First-principles data

With PBE0@PBE, we obtain for the (010) surface plane of ordered Sn0.5Si0.5O2 [Cmmm] (6.4 Å thick film) an E_vac − E_CBM of 5.0 eV.

Calculations on the (100) surface plane of perovskite BaZrS3 [Pnma] (14.2 Å thick film) with PBEsol yield an E_vac − E_CBM of 4.8 eV.

With PBE, we obtain for the (11-20) surface plane of InGaNAs [P3m1] (5.6 Å thick film) an E_vac − E_CBM of 4.6 eV.

Calculations on the (111) surface plane of cubic CaF2 (6.2 Å thick film) with r2SCAN yield an E_vac − E_CBM of 0.9 eV.